Relaxed structures from a DFT study of an adlayer of CH2CHCH2 on Al-terminated Ni2Al3(10-11)

They can include metastable forms and reference structures, such as a clean host or a free molecule. Learned potentials proposed many of the starting structures, and made any amorphous part.

A slab (Al60C30H50Ni30), relaxed in rev-vdW-DF2 with the first 50 atoms held:
170
Lattice="11.7163 0 0 -5.5533 10.3166 0 0 0 27.5" pbc="T T F"
Al 5.361 1.13 6
Al 1.908 3.193 6
Al -1.546 5.256 6
Al 6.716 7.32 6
Al 3.262 9.383 6
Al 2.685 0.572 6.107
Al 8.154 1.882 6.054
Al -0.769 2.635 6.107
Al 4.7 3.946 6.054
Al 7.493 4.698 6.107
Al 1.246 6.009 6.054
Al 4.039 6.762 6.107
Al -2.208 8.072 6.054
Al 0.585 8.825 6.107
Al 6.055 10.136 6.054
Ni 9.837 0.777 7.418
Ni 6.383 2.841 7.418
Ni 2.929 4.904 7.418
Ni -0.524 6.967 7.418
Ni -3.978 9.031 7.418
Ni 7.162 0.221 7.528
Ni 3.708 2.284 7.528
Ni 0.254 4.348 7.528
Ni -3.2 6.411 7.528
Ni 5.063 8.474 7.528
Al 2.598 0.427 8.839
Al -0.856 2.49 8.839
Al 7.407 4.553 8.839
Al 3.953 6.617 8.839
Al 0.499 8.68 8.839
Al 5.391 1.179 8.892
Al 8.184 1.932 8.946
Al 1.937 3.243 8.892
Al 4.73 3.995 8.946
Al -1.517 5.306 8.892
Al 1.276 6.059 8.946
Al 6.746 7.369 8.892
Al -2.178 8.122 8.946
Al 3.292 9.433 8.892
Al 6.085 10.185 8.946
Ni 7.074 0.074 10.257
Ni 3.62 2.138 10.257
Ni 0.166 4.201 10.257
Ni -3.287 6.264 10.257
Ni 4.975 8.328 10.257
Ni 0.945 1.582 10.366
Ni 9.207 3.645 10.366
Ni 5.753 5.708 10.366
Ni 2.299 7.771 10.366
Ni -1.155 9.835 10.366
Al 8.088 1.828 11.598
Al 1.997 3.368 11.613
Al -1.435 5.389 11.639
Al 3.334 9.538 11.642
Al -0.798 2.568 11.706
Al 4.663 3.867 11.736
Al 1.208 5.944 11.691
Al -2.31 8 11.707
Al 0.528 8.732 11.729
Al 6.054 10.006 11.668
Al 2.625 0.499 11.794
Al 5.436 1.212 11.767
Al 7.432 4.626 11.801
Al 4.009 6.666 11.793
Al 6.75 7.393 11.863
Ni 9.956 0.88 13.076
Ni 0.812 1.41 13.145
Ni 9.134 3.461 13.115
Ni -1.264 9.693 13.131
Ni 6.406 2.909 13.213
Ni -0.5 7.071 13.172
Ni 2.219 7.619 13.182
Ni 2.972 5.045 13.262
Ni 5.674 5.526 13.332
Ni -3.935 9.08 13.313
Al 2.083 3.112 14.156
Al -1.917 5.495 14.178
Al 3.352 9.401 14.231
Al 8.048 1.61 14.28
Al 5.133 1.256 14.425
Al -0.753 2.663 14.532
Al 0.558 8.776 14.496
Al 1.039 5.881 14.576
Al 7.024 7.108 14.638
Al 5.916 9.949 14.603
Al 2.498 0.468 14.72
Al 4.628 3.859 14.791
Al 7.498 4.368 14.789
Al 3.991 6.694 14.785
Al -2.136 8.13 14.78
C 7.914 0.198 15.81
C 1.032 9.861 16.128
H 3.192 9.888 16.214
C 5.517 0.603 16.281
H 10.376 0.975 16.357
H 8.086 1.106 16.447
H 9.596 3.006 16.435
H -1.016 4.34 16.409
H 1.363 1.853 16.543
H 3.11 2.053 16.463
C -1.038 3.233 16.464
H 2.21 5.533 16.49
H -0.389 7.554 16.511
H 2.623 7.68 16.528
H 6.166 8.273 16.473
H 4.595 0.135 16.635
C 10.98 0.092 16.587
C 2.317 1.303 16.599
H 0.9 4.396 16.579
C 1.114 5.467 16.551
C 7.059 7.646 16.632
H 3.203 4.101 16.715
C -1.445 7.803 16.677
H -3.833 8.362 16.744
H 0.299 0.428 16.754
H 6.714 3.094 16.841
C 4.3 4.022 16.816
C 7.333 4 16.767
H -1.944 6.812 16.768
C 3.639 7.297 16.754
H 4.255 8.198 16.849
H 6.633 4.833 16.945
H 5.801 1.378 17.016
H 4.661 5.051 16.953
H 1.138 9.243 17.037
C -0.563 2.735 17.792
C 0.701 6.193 17.771
H 5.834 6.366 17.847
C 6.807 6.856 17.843
C 2.538 0.698 17.932
C 8.292 4.035 17.894
H 9.016 4.854 17.911
H 1.2 7.16 17.884
C 4.98 9.827 17.866
C -1.626 8.497 17.963
H 3.588 0.504 18.136
C 4.533 3.266 18.07
H 2.939 5.725 18.141
C 3.546 6.626 18.095
H 4.052 2.296 18.154
H -2.662 8.691 18.221
H 8.817 0.71 18.322
H 10.422 2.087 18.274
H 1.348 3.638 18.278
H 5.631 9.05 18.275
C 0.502 3.013 18.555
C 3.935 10.222 18.617
H -0.682 4.931 18.816
C -0.112 5.852 18.783
H 0.353 8.777 18.773
C 1.708 0.366 18.932
H 0.632 0.49 18.915
C 8.259 3.191 18.936
C -0.725 8.905 18.871
H 7.52 2.389 18.995
C 7.523 6.718 18.973
H -3.203 7.138 19.132
C 5.164 3.699 19.17
H 5.666 4.662 19.226
C 4.028 6.995 19.291
H 4.688 7.839 19.466
H 0.55 2.603 19.563
H -0.233 6.534 19.623
H 3.718 9.746 19.574
H 8.946 3.298 19.778
H 7.12 6.124 19.796
H -1.063 9.402 19.784
H -3.427 10.257 19.849
H 5.201 3.073 20.065
H 3.785 6.384 20.163

A slab (Al60C30H50Ni30), relaxed in rev-vdW-DF2 with the first 50 atoms held:
170
Lattice="11.7163 0 0 -5.5533 10.3166 0 0 0 27.5" pbc="T T F"
Al 5.361 1.13 6
Al 1.908 3.193 6
Al -1.546 5.256 6
Al 6.716 7.32 6
Al 3.262 9.383 6
Al 2.685 0.572 6.107
Al 8.154 1.882 6.054
Al -0.769 2.635 6.107
Al 4.7 3.946 6.054
Al 7.493 4.698 6.107
Al 1.246 6.009 6.054
Al 4.039 6.762 6.107
Al -2.208 8.072 6.054
Al 0.585 8.825 6.107
Al 6.055 10.136 6.054
Ni 9.837 0.777 7.418
Ni 6.383 2.841 7.418
Ni 2.929 4.904 7.418
Ni -0.524 6.967 7.418
Ni -3.978 9.031 7.418
Ni 7.162 0.221 7.528
Ni 3.708 2.284 7.528
Ni 0.254 4.348 7.528
Ni -3.2 6.411 7.528
Ni 5.063 8.474 7.528
Al 2.598 0.427 8.839
Al -0.856 2.49 8.839
Al 7.407 4.553 8.839
Al 3.953 6.617 8.839
Al 0.499 8.68 8.839
Al 5.391 1.179 8.892
Al 8.184 1.932 8.946
Al 1.937 3.243 8.892
Al 4.73 3.995 8.946
Al -1.517 5.306 8.892
Al 1.276 6.059 8.946
Al 6.746 7.369 8.892
Al -2.178 8.122 8.946
Al 3.292 9.433 8.892
Al 6.085 10.185 8.946
Ni 7.074 0.074 10.257
Ni 3.62 2.138 10.257
Ni 0.166 4.201 10.257
Ni -3.287 6.264 10.257
Ni 4.975 8.328 10.257
Ni 0.945 1.582 10.366
Ni 9.207 3.645 10.366
Ni 5.753 5.708 10.366
Ni 2.299 7.771 10.366
Ni -1.155 9.835 10.366
Al 8.079 1.829 11.599
Al 2 3.356 11.62
Al 3.343 9.546 11.617
Al -0.806 2.574 11.705
Al 4.666 3.86 11.728
Al -1.436 5.374 11.664
Al 1.201 5.93 11.702
Al -2.293 7.988 11.728
Al 0.517 8.715 11.73
Al 6.062 10.013 11.675
Al 2.626 0.502 11.799
Al 5.432 1.207 11.776
Al 7.421 4.624 11.782
Al 4.006 6.658 11.762
Al 6.757 7.402 11.867
Ni 9.959 0.888 13.074
Ni 9.094 3.483 13.094
Ni 2.234 7.613 13.15
Ni -1.258 9.693 13.148
Ni 0.803 1.441 13.158
Ni 6.402 2.914 13.219
Ni 2.976 5.037 13.236
Ni -0.475 7.028 13.227
Ni 5.68 5.534 13.305
Ni -3.918 9.1 13.321
Al 2.019 3.158 14.183
Al -2.005 5.535 14.185
Al 3.346 9.414 14.183
Al 8.057 1.62 14.288
Al 5.172 1.245 14.445
Al -0.837 2.698 14.524
Al 0.581 8.743 14.475
Al 5.936 9.987 14.623
Al 2.517 0.517 14.715
Al 1.145 5.892 14.687
Al 4.037 6.727 14.662
Al 7.012 7.158 14.655
Al 4.583 3.869 14.756
Al 7.415 4.408 14.831
Al -2.109 8.15 14.843
C 7.948 0.138 15.768
C 1.08 9.79 16.104
H 3.241 9.828 16.143
H 8.556 2.841 16.241
C 5.542 0.504 16.278
H -1.804 4.208 16.277
H 8.148 1.007 16.43
H 10.536 1.11 16.363
C -0.886 3.59 16.376
H -0.066 4.304 16.361
H 4.488 8.411 16.387
H 3.118 2.189 16.499
H 6.81 2.68 16.545
C 3.867 7.514 16.547
H -0.288 7.744 16.532
H 4.617 0.003 16.58
C 11.049 0.166 16.596
C 2.364 1.39 16.595
H 1.383 1.896 16.573
C 7.654 3.38 16.614
H 2.562 5.864 16.588
C 7.133 7.623 16.65
H 2.832 7.889 16.61
H -3.887 8.488 16.648
C 1.521 5.538 16.688
C -1.364 7.815 16.739
H 0.384 0.407 16.802
C 4.65 4.19 16.769
H 4.022 5.083 16.812
H -1.68 6.753 16.786
H 1.6 4.456 16.87
H 5.685 4.557 16.893
H 6.187 8.06 16.969
H 1.213 9.17 17.007
H 5.793 1.226 17.071
H 8.327 5.912 17.318
C -0.938 2.887 17.677
C 7.604 6.65 17.669
C 0.972 6.285 17.836
H 1.162 7.359 17.772
C 2.628 0.727 17.893
H 9.82 2.439 17.93
H 5.189 6.366 17.893
C 4.271 6.946 17.869
C 4.961 9.935 17.859
H 4.814 2.402 18.047
C 4.31 3.365 17.955
C 7.92 3.67 18.049
H 3.684 0.555 18.083
C -1.592 8.397 18.08
H 8.805 0.849 18.341
H 8.729 4.37 18.271
H 5.544 9.119 18.292
H -2.617 8.328 18.438
H 1.039 3.131 18.485
C 9.469 0.024 18.6
C 0.019 2.764 18.602
H 0.356 9.064 18.718
C 1.804 0.335 18.875
H 0.727 0.458 18.862
C 3.474 3.705 18.946
C -0.707 8.939 18.931
H 6.561 2.314 18.991
H 2.931 4.649 18.957
C 0.361 5.875 18.957
C 7.292 6.657 18.971
C 3.653 7.139 19.04
C 7.34 3.068 19.096
H 2.742 7.725 19.145
H 0.112 4.839 19.16
H 6.603 7.39 19.396
H -0.202 2.252 19.54
H 3.698 9.837 19.543
H 7.721 5.932 19.663
H 0.073 6.609 19.708
H 3.312 3.024 19.785
H -3.328 10.192 19.773
H -1.04 9.296 19.909
H 4.057 6.695 19.953
H 7.639 3.316 20.117
